{"formula": "hexagonal lanthana", "case": "complex formed by an oxygen interstitial and an yttrium-on-lanthanum substitution (Oᵢ–Y_La), charge -1, spin 1/2, about Cs symmetry, nucleus: La with 7 O at 2.38 to 2.84 Å, 3.55 Å from the atom with the most spin, mean of 2 alike", "xc": "r2SCAN on HSE06 geometries", "remark": "this charge is never the stable one; the isotropic part lacks core polarization", "¹³⁹La Fermi contact hyperfine coupling [MHz]": -12.6, "anisotropic ¹³⁹La hyperfine coupling constant b (A∥ = a + 2b) [MHz]": 1.30}